Simulation summary

Rb2AgRhCl6 (10-10) in P-3m1, no. 164 (thickness t = 12.0 Å) was studied in DFT (PBEsol), where its CBM depth below vacuum equals 3.45 eV.

Within LAK, CaBiO2Cl (110) in P21/m, no. 11 (thickness t = 10.2 Å) is found to have a CBM depth below vacuum of 2.92 eV.

HgZn4STe4 (11-20) in R3m, no. 160 (thickness t = 8.5 Å) was studied in HSE06 hybrid DFT, where its CBM depth below vacuum equals 3.53 eV.

AgAlTe2 (100) in Pmn21, no. 31 (thickness t = 8.8 Å) was studied in r2SCAN meta-GGA, where its CBM depth below vacuum equals 3.86 eV.

Within SCAN+rVV10, YInGaN3 (001) in P21, no. 4 (thickness t = 10.6 Å) is found to have a CBM depth below vacuum of 2.33 eV.

The (11-20) surface of BaSrSeTe in R3m (4.6 Å film) was studied in PBEsol+D3(BJ), where its CBM depth below vacuum equals 2.08 eV.

Within DFT-LDA, TlAt (001) in Fm-3m, no. 225 (thickness t = 7.0 Å) (remark: doubtful: the k-points may have missed a band edge, or a crossing of bands) is found to have a CBM depth below vacuum of 3.25 eV.

SrBe2N2 (100) in I4/mcm, no. 140 (thickness t = 8.4 Å) was studied in r2SCAN meta-GGA, where its CBM depth below vacuum equals 2.62 eV.

Cd3SSeTe (010) in Cc, no. 9 (thickness t = 3.8 Å) was studied in r2SCAN meta-GGA, where its CBM depth below vacuum equals 3.54 eV.

A two-dimensional (2D) nanosheet of CaS2C2O6F6 in R-3, no. 148 (number of layers: 2) was studied in optB86b-vdW, where its CBM depth below vacuum equals 1.53 eV.

K2W2O7 (010) in P21/c, no. 14 (thickness t = 13.7 Å) was studied in HSE06 hybrid DFT, where its CBM depth below vacuum equals 2.67 eV.

A (111)-cut slab of Sr2Rh (~8 Å thick, outermost Sr replaced by Na) was studied in HSE06 hybrid DFT, where its CBM depth below vacuum equals 2.59 eV.